Calculations on a (101̄) slab of niobium tungsten oxide Nb₁₂WO₃₃ [C2] (O-terminated, with half a plane of Nb, half a plane of O, O (out of 3 O), half a plane of Nb, 2 O (out of 3 O), half a plane of O, half a plane of Nb and O beneath, from the bulk band edges) with HSE06 hybrid DFT yield an electron affinity of 3.92 eV.
Calculations on a (101) slab of Ba₈Sb₄H₂O [I4/mmm] (Ba-terminated, with Sb, Ba and H beneath, from the bulk band edges) with r2SCAN+rVV10 yield an electron affinity of 1.71 eV.
Calculations on a (001) slab of lutetium ruthenium oxide LuRu₃O₉ [P2₁/m] (O-terminated, with 2 Ru beneath, from the bulk band edges) with r2SCAN meta-GGA yield an electron affinity of 5.08 eV.
Calculations on the (10-12) surface of CdZnSe2 [P3m1] (ending in half a plane of Zn over Se, from the bulk band edges) with HSE06 hybrid DFT yield an electron affinity of 4.65 eV.
Calculations on the (100) surface of Ba5Sb4 [Cmce] (ending in Sb over 2 Ba, from the bulk band edges) with HSE06 hybrid DFT yield an electron affinity of 3.66 eV.
Calculations on a (310) slab of Bi₂GeO₅ [Cmc2₁] (O-terminated, with O beneath, from the bulk band edges) with r2SCAN meta-GGA yield an electron affinity of 3.76 eV.
Calculations on a (121) slab of Ca₂SiS₄ [Pnma] (S-terminated, with 2 S beneath, from the bulk band edges) with HSE06 hybrid DFT yield an electron affinity of 2.67 eV.
Calculations on a (111̄) slab of K₄(H₆TeO₆)(P₄O₁₂)·2H₂O [C2/c] (terminated by HO (out of KHO), with half a plane of H, O, H (out of HOP), HO (out of HO₃), O (out of KH₂O), TeO (out of TeO₂), KH₂ (out of KH₂O), HO₃, OP (out of HOP) and O beneath, from the bulk band edges) with HSE06 hybrid DFT yield an electron affinity of 2.11 eV.
With r2SCAN meta-GGA, we obtain for a (011̄2) slab of silver manganese scandium sulfide Ag₃MnSc₃S₈ [R3̄m] (terminated by AgMnScS₃ (out of AgMnScS₄), with S beneath, from the bulk band edges) an electron affinity of 5.09 eV.
With HSE06 hybrid DFT, we obtain for a (101̄) slab of patrónite (VS₄) (terminated by S (out of 3 S), with 2 S (out of 3 S) and S beneath, from the bulk band edges) an electron affinity of 3.57 eV.
Calculations on a (112̄0) slab of zinc indium gallium oxide Zn₄InGaO₇ [P6₃/mmc] (Zn₄InGaO₇-terminated, with Zn₄InGaO₇ beneath, from the bulk band edges) with r2SCAN meta-GGA yield an electron affinity of 4.54 eV.
Calculations on the (001) surface of SrTi2O5 [Cmcm] (ending in half a plane of SrO over O, from the bulk band edges) with r2SCAN meta-GGA yield an electron affinity of 2.17 eV.